Calculated properties

the reaction MoCl2* + H* → MoCl* + HCl* on Si-terminated hexagonal MoSi2(10-11) | r2SCAN+rVV10//rev-vdW-DF2 (remark: the same calculation in rev-vdW-DF2 missed its lab check; a bond is so stretched that an adsorbate may be little more than its pieces; the saddle is only one stage's, and another may be higher; the path may not begin at the reactant's pose; DFT didn't follow the whole path) | activation barrier from reactants adsorbed at infinite separation: 1.48 eV
Langmuir–Hinshelwood step H2* + Cl* → HCl* + H* on Al/Rh-terminated RhAl(110) | optB88-vdW//rev-vdW-DF2 (remark: the same calculation in rev-vdW-DF2 missed its lab check) | activation barrier from reactants adsorbed at infinite separation: 1.30 eV
the reaction Cu(CH3)* + H* → Cu* + CH4* on Cu(111) | RPBE//rev-vdW-DF2 (remark: the saddle is only one stage's, and another may be higher; DFT didn't follow the whole path) | activation barrier from reactants adsorbed at infinite separation: 0.78 eV
the reaction Ni(Cp)* + H* → Ni* + CpH* on Ni-terminated δ-Ni2Si(100) (axes b < a < c) | r2SCAN+rVV10//rev-vdW-DF2 (remark: the same calculation in rev-vdW-DF2 missed its lab check; the saddle is only one stage's, and another may be higher; DFT didn't follow the whole path) | activation barrier from reactants adsorbed at infinite separation: 0.62 eV
reaction CHCHCHCHC* + O* → CCHCHCHC* + OH* on the Ir(111) surface | optB88-vdW//rev-vdW-DF2 (remark: the same calculation in rev-vdW-DF2 missed its lab check; a much lower path may exist) | activation barrier from reactants adsorbed at infinite separation: 1.50 eV
elementary step cyclo[C(CHCH2)CHCHCHCH]* + O* -> cyclo[C(CHCH)CHCHCHCH]* + OH* on the Ru(10-11) surface | rev-vdW-DF2 (remark: this method missed its lab check) | activation barrier from reactants adsorbed at infinite separation: 1.30 eV
AlCl + H → Al + HCl (all species adsorbed on Rh(111)) | RPBE//rev-vdW-DF2 (remark: the top lies below the separated reactants or products) | activation barrier from reactants adsorbed at infinite separation: 2.30 eV
reaction SiCH3* + H* → CH4* + Si* on Si-terminated ZrSi2(021) (axes c < a < b) | optB88-vdW//rev-vdW-DF2 (remark: the same calculation in rev-vdW-DF2 missed its lab check) | activation barrier from reactants adsorbed at infinite separation: 2.48 eV
reaction TiCpCl3* + H* → TiCl3* + CpH* on Si-terminated TiSi(210) (axes b < c < a) | optB88-vdW//rev-vdW-DF2 (remark: the same calculation in rev-vdW-DF2 missed its lab check; the saddle is only one stage's, and another may be higher; a lower path, on which other bonds change too, may exist; a much lower path may exist; DFT didn't follow the whole path) | activation barrier from reactants adsorbed at infinite separation: 1.41 eV
reaction MoCl4* + B* → MoCl3* + BCl* on the Mo(110) surface | rev-vdW-DF2 (remark: this method missed its lab check; further bonds break past the saddle) | activation barrier from reactants adsorbed at infinite separation: 0.99 eV
*Al(CH3)2ClI + *ScI2 → *Al(CH3)ClI + *Sc(CH3)I2 on the mixed Al/Sc-terminated Al3Sc(111) surface | rev-vdW-DF2 (remark: this method missed its lab check; close to its periodic image, so may depend on the cell's size; the barrier may be too low, as DFT didn't follow the whole path; a lower minimum lies just before the saddle; only an estimate, as no saddle converged) | activation barrier from reactants adsorbed at infinite separation: 1.11 eV
reaction TiH(N(CH3)2)2Cl* + H* → Ti(N(CH3)2)2Cl* + H2* on Al-terminated Al3Ti(110) | RPBE//rev-vdW-DF2 (remark: the saddle is only one stage's, and another may be higher; DFT didn't follow the whole path) | activation barrier from reactants adsorbed at infinite separation: 0.76 eV
CH(ad) + O(ad) → C(ad) + OH(ad) on (111)-oriented Ni | RPBE//rev-vdW-DF2 | activation barrier from reactants adsorbed at infinite separation: 1.88 eV
reaction Ru(Cp)* + H* → Ru* + CpH* on Ru/Si-terminated CsCl-type RuSi(110) | rev-vdW-DF2 (remark: this method missed its lab check; the saddle is only one stage's, and another may be higher; DFT didn't follow the whole path) | activation barrier from reactants adsorbed at infinite separation: 2.85 eV
the reaction TiF4* + H* → TiF3* + HF* on Si-terminated C54-TiSi2(111) | rev-vdW-DF2 (remark: this method missed its lab check; the saddle is only one stage's, and another may be higher; DFT didn't follow the whole path) | activation barrier from reactants adsorbed at infinite separation: 1.47 eV
reaction Al(CH3)3Cl* + TiCpCl2* → Ti(CH3)CpCl2* + Al(CH3)2Cl* on Al-terminated γ-TiAl(110) | rev-vdW-DF2 (remark: this method missed its lab check; a lower minimum lies just before the saddle; only an estimate, as no saddle converged) | activation barrier from reactants adsorbed at infinite separation: 1.54 eV